PBE predicts that Zr<sub>2</sub>PbBaO<sub>6</sub> (P4/mmm) has an energy relative to the Amm2 structure of 15.28 meV/atom.

PET-OMat-S (machine-learned potential) predicts that orthorhombic CrB (+2% uniaxial strain along [010], other dimensions held) has an energy relative to the unstrained cell of 5.691 meV/atom and a uniaxial stress, positive in tension of 10.60 GPa.

GW (G0W0 from PBE) predicts that ScAlN2 (P3m1) (on the lattice of GaAlN2) has a calculated band gap of 4.35 eV.

HSE06 predicts that a freestanding sheet of Sn<sub>2</sub>SiS<sub>6</sub> has an electron affinity of 5.11 eV.

SevenNet-0+D3(BJ) (machine-learned potential) predicts that In<sub>2</sub>BiSbTe<sub>6</sub> (R3m) (+1% biaxial strain in the (001) plane) has an energy relative to the unstrained cell of 0.991 meV/atom and a mean in-plane stress, positive in tension of 0.498 GPa.

r2SCAN gives Nb<sub>3</sub>Ta<sub>3</sub>C<sub>2</sub>N<sub>4</sub> (Cm) a calculated band gap of 0.00 eV.

PBE predicts that In<sub>8</sub>NiCuMn<sub>2</sub> (P422) has a density of 7.856 g/cm³, a mean distance to the nearest neighbour of 2.766 Å, a lattice constant a of 6.530 Å, a lattice constant c of 5.703 Å and a mean distance from the Ni site to its 10 nearest neighbours of 2.775 Å.

LDA gives YHF (F-43m) (at 12 GPa) a density of states within about 0.2 eV of the Fermi level of 0.352 states/eV per atom and a mean Fermi velocity of 4.922 10⁵ m/s.

PET-OMat-S (machine-learned potential) gives Zr<sub>2</sub>HfCN<sub>2</sub> (C2/m) a bulk modulus of 233 GPa.

PBE predicts that Ti<sub>2</sub>SrBaO<sub>6</sub> (P4/mmm) (+0.75% uniaxial strain along [001]) has an electron effective mass of 0.59 electron masses.

HSE06 gives FeMgSrH<sub>6</sub> (F-43m) (on the lattice of CaMgFeH6) a calculated smallest direct gap of 4.070 eV.

vdW-DF-cx predicts that In3GaSe3S (P3m1) (+1.2% biaxial strain in the (0001) plane) has a volume of 27.9 Å³ per atom.

r2SCAN predicts that Sn<sub>2</sub>MgO<sub>3</sub> (P4mm) has a calculated band gap of 1.43 eV.

PBEsol predicts that rutile VO2 (P42/mnm) has a magnetic moment of 0.33 μB per atom.

GFN1-xTB (tight binding) gives ordered Ge<sub>0.7</sub>Si<sub>0.3</sub> (R3m) (+3% biaxial strain in the (0001) plane, other dimensions held) (remark: doubtful: the gap is so narrow that the bands may be crossed or inverted) a calculated smallest direct gap of 0.082 eV.

PBEsol predicts that ordered Sn<sub>0.5</sub>Ge<sub>0.4</sub>Si<sub>0.1</sub> (R3m) has a formation energy of 0.08 eV per atom.